| compound | space group | method | gap slope with pressure [meV/GPa] | theoretical gap slope with log volume [eV] | theoretical least direct gap slope with log volume [eV] | hydrostatic bulk modulus [GPa] |
|---|---|---|---|---|---|---|
| LiSGaF (LiSrGaF6) | P-31c, no. 163 | r²SCAN | 66.5 | -4.19 | -4.39 | 63.1 |